Mn6Co6BP5 (P-62m) by r2SCAN (remark: the magnetic order is undecided) -> magnetic moment 1.2 μB/atom
cubic perovskite RbMgF3 (Pm-3m) by r2SCAN -> magnetic moment 0.0 μB/atom
AcScO3 (Pnma) by r2SCAN -> magnetic moment 0.0 μB/atom
BePO3F (P31c) by HSE06 -> magnetic moment 0.0 μB/atom
Gd2MnC2Br (Amm2) by PBE -> magnetic moment 0.0 μB/atom
Eu2IrIn (Fm-3m) by r2SCAN -> magnetic moment 0.0 μB/atom
BaMgTe2 (Pnma) by r2SCAN+rVV10 -> magnetic moment 0.0 μB/atom
Fe2RuIrAl (I4mm) by r2SCAN -> magnetic moment 0.0 μB/atom
NaCrTe (P4/nmm) by r2SCAN -> magnetic moment 0.0 μB/atom
Si6O11Cl2 (Fmm2) by PBE -> magnetic moment 0.0 μB/atom
SrSc2ThO6 (Pmn2_1) by r2SCAN -> magnetic moment 0.0 μB/atom
Ru2SiSe4 (Fd-3m) by r2SCAN -> magnetic moment 0.0 μB/atom